Calculated properties

1. RbAuF6 (R-3): GGA-PBEsol enthalpy of formation -1.6 eV/atom
2. CoPSe (Pmn21, #31): optB86b-vdW (remark: doubtful: it includes the strain energy of another functional's geometry) enthalpy of formation -0.5 eV/atom
3. Zn2SiGeN4 (Pc): GGA-PBEsol enthalpy of formation -0.6 eV/atom
4. Pt6Zn2N (P4/mmm): SevenNet-0 (machine-learned potential) (remark: doubtful: it relaxed to a cell whose proportions differ from the given one's by over 8%) enthalpy of formation 0.0 eV/atom
5. Sc4PAsBiSb (P2/m, #10): BEEF-vdW enthalpy of formation -1.1 eV/atom
6. B7N6P (R3m, #160): HSE enthalpy of formation -0.9 eV/atom
7. ordered Cs0.5K0.25Rb0.25AuSe (Imm2, #44): r2SCAN+D3(BJ) (remark: doubtful: it includes the strain energy of another functional's geometry) enthalpy of formation -0.8 eV/atom
8. LaAgOSe (P4/nmm, #129): HSE enthalpy of formation -2.2 eV/atom
9. antiperovskite Co3InN: MACE-MPA-0 (machine-learned potential) enthalpy of formation 0.0 eV/atom
10. ZrTi5C6 (P-3m1, #164): PET-OMat-S (machine-learned potential) enthalpy of formation -0.8 eV/atom
11. LaPd5P (P4/mmm, #123): HSE enthalpy of formation -0.8 eV/atom
12. Ta4N2PAs (P-6m2, #187): GGA-PBEsol enthalpy of formation -0.8 eV/atom
13. MoRh2Al (P4/mmm, #123): HSE (remark: doubtful: it includes the strain energy of another functional's geometry) enthalpy of formation -0.8 eV/atom
14. Mo2SiGe3 (Cm): LDA (remark: doubtful: it includes the strain energy of another functional's geometry) enthalpy of formation -0.3 eV/atom
15. In4AlP4Sb (Imm2): PET-OMAD-S (machine-learned potential) enthalpy of formation -0.2 eV/atom
16. Cd4SnTe5 (Immm, #71): r2SCAN+SOC (remark: doubtful: it includes the strain energy of another functional's geometry) enthalpy of formation -0.4 eV/atom
17. TaRu2 (I4/mmm, #139): r2SCAN+SOC (remark: doubtful: it includes the strain energy of another functional's geometry) enthalpy of formation -0.1 eV/atom
18. delta-Pd2Al3 (P-3m1): RPA@r2SCAN enthalpy of formation -0.8 eV/atom
19. BaCd2AgGe (I4mm, #107): GGA-PBEsol enthalpy of formation -0.4 eV/atom
20. Hf2TaCu (P4/mmm): HSE enthalpy of formation 0.0 eV/atom
21. MgZnSi (F-43m, #216): r²SCAN enthalpy of formation 0.0 eV/atom
22. Mn3HgTe4 (R3m, #160): r²SCAN (remark: not the ground state) enthalpy of formation -0.5 eV/atom
23. Ti6PtIn (Pm-3, #200): r²SCAN enthalpy of formation -0.4 eV/atom
24. SrGeO2 (Pmmn, #59): GGA-PBEsol enthalpy of formation -2.1 eV/atom